Simulation summary

| compound | space group | case | theory | remark | result |
|---|---|---|---|---|---|
| SnCaO<sub>3</sub> | R-3 | - | hybrid DFT (HSE06) | - | calculated smallest direct gap 5.029 eV |
| MgZn<sub>6</sub>Y<sub>2</sub> | P-3m1 | - | DFT (PBEsol) | - | enthalpy of formation -0.3 eV atom⁻¹ |
| Cu<sub>2</sub>SiO<sub>3</sub> | Cmc2<sub>1</sub> | +1.6% (100) biaxial strain, out-of-plane dimension fixed | PET-MAD-S 1.6+D3(BJ) (machine-learned potential) | - | energy difference ΔE with respect to the unstrained lattice 5.637 meV/atom; half-trace of the in-plane stress tensor (compression negative) 5.031 GPa |
| L10 CuAu | - | uniaxially strained by -2% along [100] | rMS-RPBEl | - | electronic DOS in a window of about ±0.2 eV centered on the Fermi energy 0.262 states/eV per atom; mean magnitude of the group velocity on the Fermi surface 10.05 10⁵ m/s; σ (uniaxial, tension positive) -2.976 GPa |
| ZnBaOS | P3m1 | - | r2SCAN+rVV10 | - | enthalpy of formation -2.0 eV atom⁻¹ |
| InZnPS | R3m | with the lattice vectors of ZnGaPS | DFT (PBEsol) | doubtful | static dielectric constant κ 10 |
| TlSe-type In<sub>0.5</sub>Ga<sub>0.5</sub>Te | - | - | r2SCAN+rVV10 | - | volume 30 A^3/atom |
| Ni<sub>3</sub>RuGe<sub>2</sub> | P4mm | - | PET-OMat-S (machine-learned potential) | - | volume 13 A^3/atom |